First-principles data

Within optB88-vdW//PBE0-D3(BJ), the gas-phase reaction WOF → WO + F (remark: spin-orbit coupling is treated only roughly; a ground state's spin is unsure) is found to have a reaction enthalpy at 298 K of 586.3 kJ/mol.

Within PW6B95-D3(BJ)//ωB97X-D3(BJ), the gas-phase ligand exchange Ti(CH3)2Cp2 + AlH3 → TiH(CH3)Cp2 + AlH2(CH3) (remark: not checked against measurements) is found to have a reaction enthalpy at 298 K of -32.4 kJ/mol.

the gas-phase reaction SiCl(CH3)3 + SiH3NHSiH3 → Si(CH3)3(N(SiH3)2) + HCl (second reactant: a molecular model of an imide bridge; surface modeled: silicon nitride) was studied in PW6B95-D3(BJ)//ωB97X-D3(BJ) (remark: not checked against measurements), where its reaction enthalpy at 298 K equals 37.0 kJ/mol.

Within r²SCAN-D4//ωB97X-D3(BJ), vapor-phase SiH2 insertion into a bond of PtCl2(CO)2 producing Pt(SiH2Cl)Cl(CO)2 (remark: the same calculation in ωB97M-V missed its lab check on transition metals' reaction enthalpies) is found to have a reaction enthalpy at 298 K of -357.0 kJ/mol.

the bimolecular gas-phase addition step H2O + MoO2Cl2 → MoO(OH)2Cl2 was studied in PW6B95-D3(BJ)//ωB97X-D3(BJ) (remark: not checked against measurements), where its reaction enthalpy at 298 K equals 3.7 kJ/mol.

Within r²SCAN-D4//ωB97X-D3(BJ), the gas-phase reaction Zr(N(CH3)2)4 + SiH3NHSiH3 → Zr(N(SiH3)2)(N(CH3)2)3 + HN(CH3)2 (second reactant: a molecular model of an imide bridge; surface modeled: silicon nitride) (remark: not checked against measurements) is found to have a reaction enthalpy at 298 K of -29.8 kJ/mol.

the gas-phase abstraction pathway from MoOCl4 + SiH3 to MoOCl3 + SiH3Cl was studied in CCSD(T)//ωB97X-D3(BJ) (remark: the same calculation in ωB97M-V missed its lab check on transition metals' reaction enthalpies), where its reaction enthalpy at 298 K equals -256.2 kJ/mol.

the gas-phase reaction Al(CH3O)Cl2 → AlHCl2 + HCHO was studied in optB88-vdW//PBE0-D3(BJ) (remark: not checked against measurements), where its reaction enthalpy at 298 K equals 200.7 kJ/mol.

the gas-phase reaction BiF3 + H2O → BiF2(OH) + HF was studied in r²SCAN-D4//PBE0-D3(BJ) (remark: not checked against measurements), where its reaction enthalpy at 298 K equals 29.9 kJ/mol.

the gas-phase reaction Al(vinyl)Cl2 → AlHCl2 + C2H2 was studied in ωB97M(2)//PBE0-D3(BJ) (remark: not checked against measurements), where its reaction enthalpy at 298 K equals 183.9 kJ/mol.

Within r²SCAN+rVV10//PBE0-D3(BJ), the gas-phase reaction Ru(MeCp)2 → Ru(cyclo[C(CH2)CHCHCHCH])(MeCp) + H (remark: not checked against measurements) is found to have a reaction enthalpy at 298 K of 359.7 kJ/mol.

the bimolecular gas-phase exchange Al(CH3)2Cl + SiCl4 → Al(CH3)Cl2 + SiCl3CH3 was studied in CCSD(T)//ωB97X-D3(BJ) (remark: not checked against measurements), where its reaction enthalpy at 298 K equals -89.0 kJ/mol.

Within ωB97M(2)//PBE0-D3(BJ), the gas-phase reaction GeMe3(NEt2) → GeMe3(NHEt) + C2H4 (remark: not checked against measurements) is found to have a reaction enthalpy at 298 K of 74.5 kJ/mol.

Within r²SCAN-D4//PBE0-D3(BJ), the gas-phase reaction Sr(iPr-amd)2 + H2O → Sr(OH)(iPr-amd) + HiPr-amd (iPr-amd: N,N'-diisopropylacetamidinato) (remark: not checked against measurements) is found to have a reaction enthalpy at 298 K of 32.4 kJ/mol.

the gas-phase reaction In(OiPr)3 + H2S → In(OiPr)2(SH) + iPrOH was studied in ωB97M(2)//PBE0-D3(BJ) (remark: not checked against measurements), where its reaction enthalpy at 298 K equals -50.9 kJ/mol.

Within ωB97M-V//ωB97X-D3(BJ), the gas-phase reaction Al(CH3CH(CH3)O)(CH3)2 + Si(OH)3(Si(OH)3) → Al(Si(OH)3)(CH3)2 + Si(OH)3(OCH(CH3)2) (second reactant: a molecular model of an oxygen vacancy, which is an Si-Si bond; surface modeled: silica) (remark: not checked against measurements; the pair has a much lower bound form, so the molecule may stay on the site instead) is found to have a reaction enthalpy at 298 K of 22.6 kJ/mol, a Gibbs energy of reaction at 100 °C and 1 bar of 17.5 kJ/mol, a Gibbs energy of reaction at 200 °C and 1 bar of 16.2 kJ/mol, a Gibbs energy of reaction at 300 °C and 1 bar of 14.9 kJ/mol and a Gibbs energy of reaction at 400 °C and 1 bar of 13.7 kJ/mol.

the gas-phase reaction SiBrCl3 → SiCl3 + Br was studied in CCSD(T)//PBE0-D3(BJ), where its reaction enthalpy at 298 K equals 381.8 kJ/mol.

the gas-phase reaction Se(OiPr)2 → SeH(OiPr) + Me2CO was studied in r²SCAN-D4//PBE0-D3(BJ) (remark: not checked against measurements), where its reaction enthalpy at 298 K equals 8.4 kJ/mol.

Within CCSD(T)//PBE0-D3(BJ), the gas-phase reaction AlH2(CH3CH(CH3)O) → AlH3 + CH3C(CH3)O (remark: the same calculation in ωB97M-V missed its lab check) is found to have a reaction enthalpy at 298 K of 190.1 kJ/mol.

the gas-phase reaction GeH3(OEt) → GeH2 + EtOH was studied in CCSD(T)//PBE0-D3(BJ) (remark: not checked against measurements), where its reaction enthalpy at 298 K equals 171.5 kJ/mol.

Within ωB97M-V//ωB97X-D3(BJ), the bimolecular gas-phase exchange WOCl4 + SiH(CH3)3 → WH(O)Cl3 + SiCl(CH3)3 (remark: not checked against measurements) is found to have a reaction enthalpy at 298 K of -45.5 kJ/mol, a Gibbs energy of reaction at 100 °C and 1 bar of -52.0 kJ/mol, a Gibbs energy of reaction at 200 °C and 1 bar of -53.9 kJ/mol, a Gibbs energy of reaction at 300 °C and 1 bar of -55.9 kJ/mol and a Gibbs energy of reaction at 400 °C and 1 bar of -57.8 kJ/mol.

Within CCSD(T)//PBE0-D3(BJ), the gas-phase reaction SiH3(NEt2) → SiH(NEt2) + H2 is found to have a reaction enthalpy at 298 K of 143.9 kJ/mol.

the gas-phase protolysis Cu(iPr-amd) + CH3OH → Cu(CH3O) + HiPr-amd (HiPr-amd: N,N'-diisopropylacetamidine, iPr-amd: N,N'-diisopropylacetamidinate) was studied in PBE0-D3(BJ)//ωB97X-D3(BJ) (remark: the same calculation in ωB97M-V missed its lab check on transition metals' reaction enthalpies), where its reaction enthalpy at 298 K equals 60.1 kJ/mol.

Within r²SCAN-D4//PBE0-D3(BJ), the gas-phase reaction HF → F + H (remark: not checked against measurements) is found to have a reaction enthalpy at 298 K of 555.9 kJ/mol.

Within ωB97M(2)//PBE0-D3(BJ), the gas-phase reaction TaCl4(O2CH) → TaHCl4 + CO2 (remark: not checked against measurements) is found to have a reaction enthalpy at 298 K of 121.5 kJ/mol.

the reaction of SiH2Cl2 with Si2Cl6 to form SiH2ClSiCl3 and SiCl4 in the gas phase was studied in r²SCAN-D4//ωB97X-D3(BJ) (remark: not checked against measurements), where its reaction enthalpy at 298 K equals 6.5 kJ/mol.

the gas-phase reaction CH3C(CH2)NH2 → CH2CCH2 + NH3 was studied in ωB97M-V//PBE0-D3(BJ) (remark: not checked against measurements), where its reaction enthalpy at 298 K equals 129.7 kJ/mol.

Within ωB97M(2)//PBE0-D3(BJ), the gas-phase reaction Si(NMe2)3(NiPr2) → SiH(NMe2)3 + iPrN=CMe2 (remark: not checked against measurements) is found to have a reaction enthalpy at 298 K of 120.6 kJ/mol.

Within PBE0-D3(BJ)//ωB97X-D3(BJ), the bimolecular gas-phase exchange CrO2Cl2 + Al(CH3)3 → CrO2(CH3)Cl + Al(CH3)2Cl (remark: not checked against measurements; a species has a lower, rearranged form) is found to have a reaction enthalpy at 298 K of -87.7 kJ/mol.

Within r²SCAN-D4//PBE0-D3(BJ), the gas-phase reaction W(NtBu)2H(NMe2) → W(NtBu)2 + HNMe2 (remark: not checked against measurements) is found to have a reaction enthalpy at 298 K of 340.7 kJ/mol.

Within CCSD(T)//PBE0-D3(BJ), the gas-phase reaction Co(CO)4 → Co(CO)3 + CO (remark: the same calculation in ωB97M-V missed its lab check) is found to have a reaction enthalpy at 298 K of 140.6 kJ/mol.

Within PBE0-D3(BJ)//ωB97X-D3(BJ), the gas-phase abstraction SiHCl3 + NH2 → SiCl3 + NH3 is found to have a reaction enthalpy at 298 K of -69.9 kJ/mol.